We ran HISS on interstitial oxygen near the interface between amorphous Al2O3 and the underlying amorphous InGaZn4O7 (z = 2.3 Å into a-Al2O3 (z = 0 at interface 2), nearest bonded atoms 3 Al at q = 0 and 3 Al at q = -2) (remark: one site in one model; the defect moves or rebonds away from this site; not converged with the cell's size; the same calculation in HSE06 missed its lab check) and found that its (0/-2) charge transition level above the VBM of amorphous InGaZn4O7 is 2.21 eV.
We ran hybrid DFT (HSE06) on an O vacancy plus added NH near the interface between amorphous HfO2 and the amorphous InGaZn4O7 beneath it (a-InGaZn4O7 side of interface 1, d = 0.6 Å) (remark: one site in one model; a metastable level; the glass itself may hold the carrier; this method missed its lab check) and found that its (+1/0) charge transition level above the VBM of amorphous InGaZn4O7 is 0.92 eV.